Computed values

Al6Zr5Hf in Ima2, No. 46, far configuration; r2SCAN+SOC (remark: doubtful: it includes the strain energy of another functional's geometry); pair association energy (negative favors association): 0.002 eV
Mo2Ta2SSe6I in Pm, No. 6, dopants on nearby sites; PET-OMat-S (machine-learned potential) (remark: doubtful: it includes the strain energy of another functional's geometry); pair association energy (negative favors association): 0.321 eV
Ga3Al2B10P15 in P1, far pair; LDA (remark: doubtful: it includes the strain energy of another functional's geometry); pair association energy (negative favors association): -0.045 eV
Zn2Hg3Mg2SbTe6 in P1, No. 1, dopants on nearby sites; r2SCAN (remark: doubtful: the cells may differ in a second way, such as a distortion that only some of them made, so their differences needn't come from the stated change); pair association energy (negative favors association): -0.310 eV
Hg2B23P10As10Sb5 in C2, No. 5, far configuration; r2SCAN+D3(BJ) (remark: doubtful: the reference from which the result counts may be unsound); pair association energy (negative favors association): -0.733 eV
Ti5Zr3PN7 in C222, No. 21, middle impurity pair; HSE06 (remark: doubtful: it includes the strain energy of another functional's geometry); pair association energy (negative favors association): 0.790 eV
Bi2Au4LaBa9 in C2/m, No. 12, middle impurity pair; r2SCAN+SOC (remark: doubtful: it includes the strain energy of another functional's geometry); pair association energy (negative favors association): 0.045 eV
Ga8Al4As2BiSb9 in Cm, No. 8, far configuration; r2SCAN+rVV10 (remark: doubtful: it includes the strain energy of another functional's geometry); pair association energy (negative favors association): -0.093 eV
Ti2Hf2Pb4SeO11 in P1, No. 1, middle impurity pair; r2SCAN+rVV10 (remark: doubtful: it includes the strain energy of another functional's geometry); pair association energy (negative favors association): -1.082 eV
Ti9Ge2Te16 in Cm, No. 8, dopants on nearby sites; MACE-MPA-0 (machine-learned potential) (remark: doubtful: it includes the strain energy of another functional's geometry); pair association energy (negative favors association): -0.033 eV
PbTi8O9 in R3m, No. 160, far configuration; HSE06 (remark: doubtful: it includes the strain energy of another functional's geometry); pair association energy (negative favors association): -0.454 eV
Mo5CrTa4C4N6 in Cm, No. 8, middle impurity pair; PBEsol (remark: doubtful: the cells may differ in a second way, such as a distortion that only some of them made, so their differences needn't come from the stated change); pair association energy (negative favors association): -0.228 eV
Pt3BSi8P6 in P1, No. 1, dopants on nearby sites; r2SCAN (remark: doubtful); pair association energy (negative favors association): -0.009 eV
Ta4ScV7 in Cmm2, close pair; PBEsol; pair association energy (negative favors association): -0.282 eV
Ga4B4P5TeSb2 in P1, No. 1, middle impurity pair; OFR2 (remark: doubtful: it includes the strain energy of another functional's geometry); pair association energy (negative favors association): 0.266 eV
Ga6Pd5NiHf6 in P-6, No. 174, middle impurity pair; PET-OMat-S (machine-learned potential); pair association energy (negative favors association): -0.027 eV
Ga2In5CdAs6Sb2 in P1, No. 1, dopants on nearby sites; MACE-MPA-0 (machine-learned potential); pair association energy (negative favors association): 0.202 eV
Mo3Zr9Hf3C13F2 in P1, No. 1, dopants on nearby sites; PET-MAD-S 1.6 (machine-learned potential) (remark: doubtful: the cell, or its vacuum, may be too small for this result); pair association energy (negative favors association): 1.658 eV
In11CdSc2Y2 in I4mm, No. 107, middle impurity pair; HSE06 (remark: doubtful: it includes the strain energy of another functional's geometry); pair association energy (negative favors association): -0.154 eV
CaK8Se9 in P1, No. 1, dopants on nearby sites; N12 (remark: doubtful: it includes the strain energy of another functional's geometry); pair association energy (negative favors association): 0.047 eV
Pt4AlMg7 in C2/m, No. 12, dopants on nearby sites; CHGNet 0.3.0 (machine-learned potential); pair association energy (negative favors association): -0.009 eV
Zr2La13Ca in Amm2, No. 38, dopants on nearby sites; HSEsol (remark: doubtful: it includes the strain energy of another functional's geometry); pair association energy (negative favors association): -0.183 eV
Mg2CuPt11Ga2 in Cm, close pair; PET-OMat-S (machine-learned potential); pair association energy (negative favors association): -0.124 eV
Pt5Se7STe2 in P-1, No. 2, dopants on nearby sites; vdW-DF2 (remark: doubtful: it includes the strain energy of another functional's geometry); pair association energy (negative favors association): -0.007 eV